Simulation summary

With DFT-r2SCAN, we obtain for 197Au Mössbauer spectroscopy of tetragonal Ti3Au2Ga [P4/mmm] a quadrupole splitting (Au) of -2.03 mm/s, a field gradient Vzz (Au) of -19.2 ×10²¹ V/m² and a field gradient's asymmetry (Au) of 0.00.

With r²SCAN+U, we obtain for szmikite (MnSO4·H2O) a rms displacement along one axis at 0 K (Mn) of 0.048 Å, a rms displacement along one axis at 0 K (H) of 0.138 Å, a rms displacement along one axis at 0 K (S) of 0.044 Å and a rms displacement along one axis at 0 K (O) of 0.067 Å.